| Compound | Space group | Functional | Remark | Result |
|---|---|---|---|---|
| Cd2SbCl | R-3m | PET-OMAD-S (machine-learned potential) | - | elastic tensor component C11 38.40 GPa; elastic tensor component C12 55.84 GPa; elastic tensor component C13 36.17 GPa; elastic tensor component C33 54.80 GPa; elastic tensor component C44 1.82 GPa |
| zinc-blende HgO | - | r²SCAN | - | elastic tensor component C11 98.93 GPa; elastic tensor component C12 97.56 GPa; elastic tensor component C44 -9.23 GPa |
| Hf3Ge3N8 | R3 | GGA-PBE | - | elastic tensor component C11 173.4 GPa; elastic tensor component C12 114.5 GPa; elastic tensor component C13 123.9 GPa; elastic tensor component C33 244.1 GPa; elastic tensor component C44 40.11 GPa |
| AuK2AsCl6 | Fm-3m | PET-MAD-S 1.6 (machine-learned potential) | - | elastic tensor component C11 32.47 GPa; elastic tensor component C12 35.56 GPa; elastic tensor component C44 9.22 GPa |
| Cu2Ru | Fm-3m | PET-OMat-S (machine-learned potential) | - | elastic tensor component C11 112.9 GPa; elastic tensor component C12 126.0 GPa; elastic tensor component C44 -12.67 GPa |
| ZrSiO4 | R-3m | MACE-MPA-0 (machine-learned potential) | doubtful: the cell is unstable against strain in DFT | elastic tensor component C11 257.7 GPa; elastic tensor component C12 204.8 GPa; elastic tensor component C13 212.0 GPa; elastic tensor component C33 359.1 GPa; elastic tensor component C44 205.4 GPa |
| ThZn4C4 | I4/m | r²SCAN | doubtful: the cell is unstable against strain in DFT | elastic tensor component C11 159.0 GPa; elastic tensor component C12 130.6 GPa; elastic tensor component C13 112.1 GPa; elastic tensor component C33 239.8 GPa; elastic tensor component C44 6.54 GPa |
| B2 RuNb | Pm-3m | GGA-PBE | doubtful: the cell is unstable against strain in DFT | elastic tensor component C11 135.7 GPa; elastic tensor component C12 286.7 GPa; elastic tensor component C44 69.15 GPa |
| PbSe | F-43m | LAK | doubtful: the cell is unstable against strain in DFT | elastic tensor component C11 33.40 GPa; elastic tensor component C12 30.54 GPa; elastic tensor component C44 -5.31 GPa |
| Mn | Im-3m | CHGNet 0.3.0 (machine-learned potential) | not the ground state | elastic tensor component C11 141.0 GPa; elastic tensor component C12 151.4 GPa; elastic tensor component C44 49.87 GPa |
| ScCo2 | Fd-3m | r²SCAN | doubtful | elastic tensor component C11 112.6 GPa; elastic tensor component C12 149.2 GPa; elastic tensor component C44 31.82 GPa |
| B2 RuTa | - | vdW-DF-cx | doubtful: the cell is unstable against strain in DFT | elastic tensor component C11 138.6 GPa; elastic tensor component C12 339.2 GPa; elastic tensor component C44 90.36 GPa |
| fcc In | - | SevenNet-0 (machine-learned potential) | - | elastic tensor component C11 31.98 GPa; elastic tensor component C12 29.36 GPa; elastic tensor component C44 -0.27 GPa |
| SnO2 | P42/nmc | MACE-MPA-0 (machine-learned potential) | doubtful: the cell is unstable against strain in DFT | elastic tensor component C11 255.9 GPa; elastic tensor component C12 232.4 GPa; elastic tensor component C13 57.48 GPa; elastic tensor component C33 161.3 GPa; elastic tensor component C44 -18.47 GPa |
| AlAg3Na | P6/mmm | PET-MAD-S 1.6 (machine-learned potential) | - | elastic tensor component C11 108.0 GPa; elastic tensor component C12 42.96 GPa; elastic tensor component C13 36.39 GPa; elastic tensor component C33 139.0 GPa; elastic tensor component C44 -1.72 GPa |
| LiBiO3 | R-3 | MACE-MPA-0 (machine-learned potential) | - | elastic tensor component C11 149.6 GPa; elastic tensor component C12 69.42 GPa; elastic tensor component C13 13.40 GPa; elastic tensor component C33 71.80 GPa; elastic tensor component C44 0.65 GPa |